Within r²SCAN+D3(BJ), a sheet of BiSbSeTe2 (space group Pm) (2 layers) is found to have a nearest-neighbor distance averaged over all atoms of 2.921 Å, a height difference Δz between the highest and lowest atoms of 17.81 Å and an average layer-to-layer distance of 10.27 Å.
Within GGA-PBE, a neutral P vacancy (site 4 of 5) in In2Ga2AlP5 (space group Cm) (30-atom cell) (remark: doubtful: the moment doesn't fit the electron count, so bands are partly filled on this k-mesh) is found to have a total spin magnetic moment of the cell of 0.625 Bohr magnetons and a max. atomic spin moment ms of 0.126 Bohr magnetons.
Within SCAN, monoclinic In2S2Se (space group C2) is found to have an average volume per atom of 23.3 Å³/atom.
A neutral iron-on-bismuth antisite defect in rhombohedral FeBiO3 (space group R3c) (30-atom cell) was studied in LDA, where its total spin magnetic moment of the cell equals 5 Bohr magnetons and its max. atomic spin moment ms equals 4.041 Bohr magnetons.